gas-phase ligand-exchange reaction TaCl5 + Si2H6 → TaHCl4 + SiH3SiH2Cl
functional: transition-state theory with Eckart tunneling on r2SCAN-D4//ωB97X-D3(BJ)
remark: not checked against measurements
log10 of the high-pressure-limit rate constant (cm³ molecule⁻¹ s⁻¹) at 100 °C: -25.5
log10 of the high-pressure-limit rate constant (cm³ molecule⁻¹ s⁻¹) at 200 °C: -23.1
log10 of the high-pressure-limit rate constant (cm³ molecule⁻¹ s⁻¹) at 300 °C: -21.5
log10 of the high-pressure-limit rate constant (cm³ molecule⁻¹ s⁻¹) at 400 °C: -20.4